Computed values

formula, space group, measured, functional, result
wurtzite-derived orthorhombic zinc tin nitride, Pna21, -, r²SCAN+rVV10, density ρ 6.59 g/cc; energy relative to competing phases -107 meV atom⁻¹; cohesive energy E_c 3.84 eV/atom
hexagonal HoMgNi2As2, P63/mmc, -, r2SCAN, density ρ 7.63 g/cc; energy relative to competing phases 31 meV atom⁻¹; DOS at E_F 0.40 per eV per atom
hexagonal InNbS2, P-6m2, -, r2SCAN, density ρ 5.41 g/cc; energy relative to competing phases -17 meV atom⁻¹; DOS at E_F 0.38 per eV per atom
cubic ordered In0.75Al0.25P, P-43m, -, r2SCAN, density ρ 4.23 g/cc; energy relative to competing phases 9 meV atom⁻¹; cohesive energy E_c 3.50 eV/atom
orthorhombic Sr2CdAs2, Cmc21, -, r²SCAN+rVV10, density ρ 5.10 g/cc; energy relative to competing phases -73 meV atom⁻¹; cohesive energy E_c 3.42 eV/atom
cubic Mn3GaN (manganese gallium nitride), Pm-3m, -, r2SCAN, density ρ 6.52 g/cc; cohesive energy E_c 3.87 eV/atom; DOS at E_F 0.532 per eV per atom
orthorhombic TlFeO3, Pnma, -, r²SCAN+U, density ρ 8.94 g/cc; energy relative to competing phases 30 meV atom⁻¹
monoclinic NaV2O4, C2/c, -, r²SCAN+U, density ρ 3.77 g/cc; energy relative to competing phases 37 meV atom⁻¹
Co2ZnSi, Fm-3m, -, r2SCAN, density ρ 8.11 g/cc; energy relative to competing phases 31 meV atom⁻¹; cohesive energy E_c 4.14 eV/atom; DOS at E_F 0.30 per eV per atom
Heusler ScPd2In, Fm-3m, -, r²SCAN+rVV10, density ρ 9.00 g/cc; energy relative to competing phases -50 meV atom⁻¹; cohesive energy E_c 4.83 eV/atom; DOS at E_F 0.47 per eV per atom
ScHf5N5, C2/m, -, r2SCAN, density ρ 12.12 g/cc; energy relative to competing phases 32 meV atom⁻¹; cohesive energy E_c 7.25 eV/atom; DOS at E_F 0.34 per eV per atom
hexagonal GST-225, P-3m1, "density = 6.441 g/cm³ (trigonal, X-ray density)", r²SCAN+rVV10, density ρ 6.27 g/cc; energy relative to competing phases 29 meV atom⁻¹; cohesive energy E_c 2.99 eV/atom; DOS at E_F 0.06 per eV per atom